Calculations on the reaction Si-H + HBr → Si-Br + H2 of one molecule with one Si-H bond in a-Si:H with C_H = 10 at.% (simulation cell: H12Si108) (at one representative 1.5 Å bond, attacked Si with bond lengths Si–H 1.50 Å and Si–Si 2.33, 2.35 and 2.48 Å, leaving H bonded to 1 Si) with transition-state theory on r2SCAN+rVV10 (remark: not checked against measurements; a learned potential made the glass; some cells of the glass have a lower form; no tunnelling or back reaction) yield a log₁₀ of the pseudo-first-order rate constant per bond in s⁻¹, in equilibrium with gas at 1 bar and 400 °C of -4.0 and a log₁₀ of the pseudo-first-order rate constant per bond in s⁻¹, in equilibrium with gas at 1 bar and 900 °C of 0.1.

Calculations on a Ga vacancy with 2 extra H atoms near the Al2O3/GaN(0001) interface (Ga-face GaN(0001)/Al2O3, interface no. 1, 3.4 Å on the GaN side) with HISS (remark: one site in one model; a metastable level in HSE06; includes a wider rearrangement of the stack; an unsure charge correction; the same calculation in HSE06 missed its lab check) yield a trap energy ET − EV for the +5/+4 transition, with respect to the GaN valence band of 0.72 eV.

Calculations on Pca2₁ Hf0.5Zr0.5O2 with Sc on 9.38% and V on 9.38% of the cation sites (cell relaxed to zero stress, single Hf13Zr13Sc3V3O64 SQS, all units switched together through Pbcm, oxygen penetrating the cation planes) with LDA (remark: not checked against measurements) yield a transition-state energy for polarization switching, relative to the initial polar state of 102.2 meV per formula unit, an energy offset of the reversed-polarization state from the starting state, without dopant migration of 3.8 meV per formula unit and a half of the polarisation reversal 2P_s along the c-axis of 71.8 μC/cm2.

With r2SCAN+rVV10, we obtain for the reaction Si-H* + Zr(MeCp)2Me(OMe) → Si-Zr(MeCp)2(OMe)* + CH4 (ligand exchange on a hydrogen-ended surface) on 2×1-reconstructed Si(100) surface with each dimer atom capped by a single hydrogen atom (cell area 1.18 nm²) (remark: its k-points omit Γ, so the gap may be too wide) an energy of the slab's highest occupied state with respect to vacuum prior to reaction of -5.26 eV, a lowest unoccupied orbital energy of the unreacted slab on the vacuum scale of -3.56 eV, a post-reaction HOMO level of the slab relative to E_vac (any gaseous by-product removed) of -4.03 eV and an energy of the slab's lowest unoccupied state relative to the vacuum level after reaction and removal of any gas-phase product of -2.36 eV.

Calculations on O vacancy with added H near the amorphous La2O3/amorphous SiO2 interface (z = 6.0 Å into amorphous SiO2, with z = 0 at interface 1) with HISS (remark: one site in one model; not checked against measurements) yield an energy released on binding a free H atom, with the defect in charge state 0 both before and after of 1.57 eV.

Calculations on the reaction CCHCHCHCC* → CCCHCHCC* + H* on Si/Ti-terminated C54-TiSi2(131) (axes a < b < c) with harmonic transition-state theory on r2SCAN+rVV10//rev-vdW-DF2 (remark: the same calculation in rev-vdW-DF2 missed its lab check on barriers; the surface itself rearranges; a much lower path may exist) yield a log10(k1/s⁻¹), forward step, T = 200 °C of -1.7, a log10(k1/s⁻¹), forward step, T = 300 °C of 1.0, a log10(k1/s⁻¹), forward step, T = 400 °C of 2.8 and a log10 kb (s⁻¹ per site, unit coverages) at 300 °C of 2.9.

With r2SCAN on r2SCAN+rVV10 geometries, we obtain for the reaction Hf-O + NH3 → Hf-NH2 + H-O of one molecule with one Hf-O bond in a-HfAl2O5 (for a single site chosen for its low-energy transition state, bond length 1.95 Å, the Hf under attack bound to 6 O and the departing O to 1 Al and 1 Hf at 161° to that bond) (remark: not checked against measurements; a learned potential made the glass; other bonds change too; the search is unsure in glasses with a metal; includes a lasting rearrangement of the glass) an insertion energy of the intact molecule from the gas phase to a site beside the bond in the empty glass of 1.08 eV.

Calculations on the Li-S pair (Li_Zn–S_O) in wurtzite zinc oxide in P6_3mc, no. 186 (charge 0, spin 1/2, about Cs symmetry, nucleus: O with 4 Zn at 1.95 to 1.99 Å, 3.34 Å from the atom with the most spin, mean of 2 alike) with PBEsol on HSE06 geometries (remark: this charge is never the stable one) yield a ¹⁷O isotropic hyperfine coupling constant of -3.06 MHz, an A_dip(¹⁷O) (A∥ = A_iso + 2A_dip) of -6.26 MHz, a ¹⁷O CQ of -0.77 MHz and a spin density integrated over the atom's Voronoi cell of 0.038 electrons.

With r2SCAN+rVV10, we obtain for the reaction O-Zr(C5H5)(NMe2)(OH)* + H2O → O-Zr(C5H5)(OH)2* + HNMe2 (co-reactant's ligand exchange; following O-H* + ZrCp(NMe2)3 → O-Zr(C5H5)(NMe2)2* + HNMe2 and then O-Zr(C5H5)(NMe2)2* + H2O → O-Zr(C5H5)(NMe2)(OH)* + HNMe2; the grafted Zr is bonded to one O of the surface) on (101) surface of α-cristobalite SiO2 with 4.9 Q³ silanols per nm² (cell area 1.63 nm²) a ΔZPE‡ relative to the adsorbed pre-reaction complex of -0.07 eV, a ΔZPE‡ relative to the separated reactants of 0.07 eV, a ZPE contribution to the adsorption energy of the intact reactant of 0.13 eV and a ZPE contribution to ΔE_rxn (separated products relative to separated reactants) of 0.08 eV.

With ωB97X-D3(BJ), we obtain for the protonolysis reaction Si(CH3)4(g) + N2H4(g) → Si(CH3)3(NHNH2)(g) + CH4(g) a length of the newly formed Si–N bond in the first product of 1.74 angstrom, a MBO(Si–N) for the new bond in the first product of 1.11, a q_Si (Hirshfeld, product 1) of 0.41 e, a length of the new hydrogen–carbon bond in the second reaction product of 1.10 angstrom and a Mayer bond index for the H-C bond formed in the second product of 1.00.

Calculations on the polar dissociation channel e⁻ + WOCl4(THF)(g) → WOCl3(THF)⁺(g) + Cl⁻(g) + e⁻ (thf: tetrahydrofuran) with PBE0-D3(BJ)//ωB97X-D3(BJ) (remark: not checked against measurements) yield a 0 K thermochemical threshold energy of 6.45 eV.

With r2SCAN+rVV10, we obtain for Y-Nb co-doped Pbcn HfO2 (6.25 cat.% Y, 6.25 cat.% Nb) (Hf28Y2Nb2O64 SQS supercell, one configuration, matched to the polar phase's (001) plane at -2% biaxial strain, own lowest-energy orientation) an effective CN of Y of 5.8, an average length of bonds to Y of 2.217 angstrom, an effective CN of Hf of 5.8, an average length of bonds to Hf of 2.074 angstrom, an effective CN of Nb of 5.5 and an average length of bonds to Nb of 1.977 angstrom.